Computed values

formula  space group  system  method  remark  result
tetragonal HfNb<sub>4</sub>N<sub>5</sub>  I4/m  -  r²SCAN  -  density of states N(E) averaged over approximately E<sub>F</sub> ± 0.4 eV 0.308 states/eV per atom
TiMo5IrAg  Pmm2  Au substituting for Ag, 1 in 4  HSE06  -  density of states N(E) averaged over approximately E<sub>F</sub> ± 0.4 eV 0.708 states/eV per atom
triclinic La<sub>5</sub>YP<sub>2</sub>S<sub>4</sub>  P1  -  N12  -  density of states N(E) averaged over approximately E<sub>F</sub> ± 0.4 eV 0.594 states/eV per atom
BaSrPd2Zn2  P-3m1  In substituting for Zn, 1 in 8  PBEsol  -  density of states N(E) averaged over approximately E<sub>F</sub> ± 0.4 eV 0.437 states/eV per atom
tetragonal La<sub>2</sub>Ni<sub>4</sub>AlP<sub>3</sub>  P-4m2  -  PBEsol  -  density of states N(E) averaged over approximately E<sub>F</sub> ± 0.4 eV 0.560 states/eV per atom
rhombohedral Ta<sub>5</sub>Ti<sub>3</sub>C<sub>8</sub>  R3m  phosphorus atom occupying a carbon lattice site (PC) (site 2 of 8), 4.17% P doping  HSE06  -  density of states N(E) averaged over approximately E<sub>F</sub> ± 0.4 eV 0.240 states/eV per atom
SnTe  P-3m1  neutral F interstitial, 36-atom cell  HSE06  -  density of states N(E) averaged over approximately E<sub>F</sub> ± 0.4 eV 0.140 states/eV per atom
cubic Ca<sub>6</sub>Mg<sub>2</sub>N  Fm-3m  neutral nitrogen vacancy (VN), calculated in a cell of 36 atoms  r2SCAN+D4  -  density of states N(E) averaged over approximately E<sub>F</sub> ± 0.4 eV 0.791 states/eV per atom
rhombohedral Hf<sub>7</sub>C<sub>3</sub>  R-3m  zirconium atom occupying a hafnium lattice site (ZrHf) (site 4 of 4), substitution level 1/28  PBEsol  -  density of states N(E) averaged over approximately E<sub>F</sub> ± 0.4 eV 0.590 states/eV per atom
CuInCr4S8  F-43m  Sn substituting for Cr, 1 in 8  LDA  -  density of states N(E) averaged over approximately E<sub>F</sub> ± 0.4 eV 0.167 states/eV per atom; spin polarization around the Fermi energy -15.42 %; total spin moment m<sub>s</sub> of the cell 20 μB; maximum local spin moment 2.779 μB
tetragonal Zr<sub>4</sub>Pd<sub>4</sub>Cu<sub>4</sub>Ga<sub>2</sub>AlIn  I-42m  -  LDA  -  density of states N(E) averaged over approximately E<sub>F</sub> ± 0.4 eV 0.417 states/eV per atom
tetragonal Sr<sub>3</sub>Ti<sub>2</sub>O<sub>6</sub>  I4/mmm  -  LDA  -  density of states N(E) averaged over approximately E<sub>F</sub> ± 0.4 eV 0.384 states/eV per atom
tetragonal Ca<sub>2</sub>RhPd<sub>3</sub>Ge<sub>4</sub>  P-4m2  -  r²SCAN  -  density of states N(E) averaged over approximately E<sub>F</sub> ± 0.4 eV 0.429 states/eV per atom
orthorhombic Ba<sub>2</sub>Au<sub>3</sub>SnSb<sub>4</sub>  C222  -  PBEsol  -  density of states N(E) averaged over approximately E<sub>F</sub> ± 0.4 eV 0.338 states/eV per atom
trigonal ordered GeS<sub>0.5</sub>Se<sub>0.5</sub>  P3m1  -  LDA  -  density of states N(E) averaged over approximately E<sub>F</sub> ± 0.4 eV 0.069 states/eV per atom
rhombohedral La<sub>8</sub>AsSe<sub>4</sub>S<sub>3</sub>  R-3m  neutral sulfur vacancy (VS), calculated in a cell of 32 atoms  r²SCAN  -  density of states N(E) averaged over approximately E<sub>F</sub> ± 0.4 eV 0.556 states/eV per atom
Cu3AsS4  I-42m  Ni substituting for As, 1 in 5  r²SCAN  -  density of states N(E) averaged over approximately E<sub>F</sub> ± 0.4 eV 0.318 states/eV per atom
Ni3Sn  P63/mmc  Zn substituting for Sn, 1 in 6  vdW-DF3-opt1  doubtful: the average over energy may be far from the value at the Fermi level itself, and can even change the other way  density of states N(E) averaged over approximately E<sub>F</sub> ± 0.4 eV 0.980 states/eV per atom
tetragonal Mg<sub>3</sub>ScPt<sub>12</sub>  P4/mmm  neutral scandium on the magnesium site (ScMg) (site 2 of 2), calculated in a cell of 32 atoms  PBEsol  -  density of states N(E) averaged over approximately E<sub>F</sub> ± 0.4 eV 0.721 states/eV per atom
cubic ZrNbAl<sub>4</sub>  F-43m  hafnium atom occupying a zirconium lattice site (HfZr), substitution level 1/4  HSE06  -  density of states N(E) averaged over approximately E<sub>F</sub> ± 0.4 eV 0.340 states/eV per atom
trigonal TaSi<sub>2</sub>  P3<sub>1</sub>12  titanium atom occupying a silicon lattice site (TiSi), substitution level 1/18  r²SCAN  -  density of states N(E) averaged over approximately E<sub>F</sub> ± 0.4 eV 0.313 states/eV per atom
hexagonal Sc<sub>2</sub>AsTe  P6<sub>3</sub>/mmc  -  LDA  -  density of states N(E) averaged over approximately E<sub>F</sub> ± 0.4 eV 0.479 states/eV per atom
AgCu2  C2/m  Pt substituting for Ag (13-fold site), 1 in 12  HSE06  -  density of states N(E) averaged over approximately E<sub>F</sub> ± 0.4 eV 0.232 states/eV per atom
hexagonal V<sub>2</sub>WB<sub>6</sub>  P6/mmm  neutral vanadium vacancy (Vac<sub>V</sub>), calculated in a cell of 27 atoms  OFR2  -  density of states N(E) averaged over approximately E<sub>F</sub> ± 0.4 eV 0.358 states/eV per atom